Computed values

SiMe3(NMe2) adsorbed on bare In0.5Ga0.5As(110), coverage 0.69 per nm², intact by rev-vdW-DF2//r2SCAN+rVV10 (remark: the same calculation in r2SCAN+rVV10 missed its lab check; the alloy is an ordered stand-in) => ΔE_ads (negative means binding) -0.90 eV
Si0.5Ge0.5(100)-(2×1), with one Cl on each dimer atom, etch step (*Si)SiCl3 + HCl(g) → *SiH + SiCl4(g) (HCl breaking the last Si-Si back bond; once the site has reacted with 2 HCl), 1.22 nm² cell by r2SCAN+rVV10 (remark: not checked against measurements; includes the strain of a crowded layer; one random arrangement of the alloy) => adsorption energy E_ads prior to reaction, with negative values for exothermic adsorption -0.18 eV, overall reaction energy, separated reactants to separated products -1.52 eV, energy of reaction from the isolated reactants to the adsorbed products, without desorption -1.93 eV, energy to desorb the gaseous product 0.41 eV